Simulation summary

r2SCAN meta-GGA predicts that the point defect Hf(Si) in rhodium silicide (RhSi) (space group Pnma) has a Bader charge of Hf of 1.75 e, a magnetic moment of Hf of 0 μB, a relaxation volume of 10.4 Å³, a shortest Hf-Rh distance of 2.53 Å and a shortest Hf-Si distance of 2.81 Å.
r2SCAN meta-GGA predicts that the (Si(Hf) + Sc(Hf)) complex in monoclinic hafnium dioxide (q = -1) has a Bader charge of Hf (one atom 4.3 Å from the defect's centre) of 2.65 e, a Bader charge of O (one atom 4.3 Å from the defect's centre) of -1.30 e, a Bader charge of Hf (one atom 4.4 Å from the defect's centre) of 2.64 e and a Bader charge of Hf (one atom 4.9 Å from the defect's centre) of 2.65 e.
r2SCAN meta-GGA predicts that the (Y(Al) + Hf(Al)) complex in wurtzite aluminum nitride (space group P63mc) (charge +1, atom: Hf with 5 N at 2.02 to 2.77 Å, part of the defect) has a Bader charge of Hf (ground state) of 2.22 e.
r2SCAN meta-GGA predicts that the (V(N) + Hf(Si)) complex in beta-silicon nitride (space group P63/m) (charge -3, on the N site with 3 Si at 1.73 to 1.74 Å, atom: Hf with 3 N at 2.05 to 2.09 Å and 2 Si at 2.57 Å, part of the defect) (remark: the vacancy's electrons may be shared out unevenly) has a Bader charge of Hf (ground state) of 1.72 e.
r2SCAN meta-GGA gives Hf on Au's site in AuAl2 (space group Fm-3m) a Bader charge of Hf of 0.12 e, a magnetic moment of Hf of 0 μB, a relaxation volume of 8.3 Å³ and a shortest Hf-Al distance of 2.66 Å.
r2SCAN on r2SCAN+rVV10 geometries gives a Hf atom (bonded to 4 Cl, and to C of the surface) of intact adsorbed HfCl4 on symmetrically dimerized bare diamond(100)(2×1) surface (at a coverage of 0.99/nm²) (remark: a lower magnetic state wasn't used) a Bader charge of Hf (ground state) of 2.31 e.